Computed values

We ran r2SCAN+rVV10 on the 121Sb Mössbauer spectrum of Yb₂Rb₂SbAs (P4mm) and found that its δ(Sb) relative to InSb is 1.39 mm/s, its signed quadrupole coupling constant (QCC) of Sb is -3.05 mm/s, its antimony electric field gradient (V_zz) is 6.95 ×10²¹ V/m² and its asymmetry parameter η of the Sb EFG tensor is 0.00.
When Ni₄ScLu (F4̄3m) is calculated with r2SCAN, the 3d orbital population per Ni atom (occupied states) is 8.8 and the occupied Ni 3d band center relative to the Fermi level is -2.05 eV.
When AuPt₂Rh (P4mm) is calculated with HSE06, the calculated bandgap is 0.00 eV.
We ran r2SCAN on ZnY₄PSe₂ (P2/m) and found that its Im ε_inter at ħω = 0.5 eV is 37, its Im ε_inter at ħω = 0.75 eV is 30, its Im ε_inter at ħω = 1 eV is 21, its Im ε_inter at ħω = 1.25 eV is 15, its Im ε_inter at ħω = 1.5 eV is 11 and its Im ε_inter at ħω = 2 eV is 6.5.